{"formula": "hydroxylated β-Ga2O3(010) (5.8 terminal OH/nm², 5.8 bridging OH/nm²)", "case": "surface Ga atom (bonded to 5 O, and to O of the adsorbate; 1.7 Å below the adsorbate-free surface's top heavy atom) beside reacted HCOOH (split into CHO2 (on Ga) and H (on O)), coverage 0.73 per nm²", "xc": "HSE06 ΔSCF on r2SCAN+rVV10 geometries", "remark": "its lab check passed, but had no case like this; other products may be lower", "core-level Ga 2p3/2 binding-energy shift (relative to the substrate's own line) [eV]": -0.03}